DFT results

Calculations on AB-type thermal ALD of IrSi (A = IrH(PF₃)₄, B = SiH₄) on Si-terminated IrSi(011) (cell axes b < a < c) (doses: 10 Pa for 2 s then 100 Pa for 10 s, with 5 s purges) with a mean-field microkinetic model on optB88-vdW//rev-vdW-DF2 (worse than guessing on published processes) (remark: this model missed its lab check; growth from the precursor alone may be false; saturation is unsure, as dense layers rebuild the surface; no growth of IrSi, with solid SiP favoured; that may be false, as this functional puts deposition too far uphill; not yet steady) yield a net number of Ir atoms deposited per unit area per cycle at 300 °C of 0.020 atoms/nm² and a net number of Si atoms deposited per unit area per cycle at 300 °C of 0.034 atoms/nm².
With B2GP-PLYP-D3(BJ)//ωB97X-D3(BJ), we obtain for the gas-phase ion-pair formation e⁻ + LaCl2(NEtMe) → LaCl2⁻ + NEtMe⁺ (rearranged) + e⁻ (remark: not checked against measurements) an Eth (thermochemical, 0 K) of 7.70 eV.
With r2SCAN, we obtain for H interstitial in an amorphous Ga-Zn mixed oxide (Ga:Zn = 1:1 by moles of metal) (simulation cell of 162 atoms, sample ID 2) (remark: a learned potential made the glass; the activation energy is too high, to judge by measurements) a migration energy for long-range transport measured from the global-minimum site, charge state +1 of 1.25 eV.
Calculations on the band of the umbrella of CH3 bonded to C (one mode per cell) at the reacting site after the step O-H* + Si(nPr)Cl3 → O-Si(nPr)Cl2* + HCl on a-SiO₂ terminated by OH at an areal density of 4.1 nm⁻² (A_cell = 1.5 nm²) with PBEsol (remark: not checked against measurements; one small patch, and a learned potential made the glass; the product may have lower forms) yield an IR intensity per cell with the field normal to the surface of 0.5 km/mol.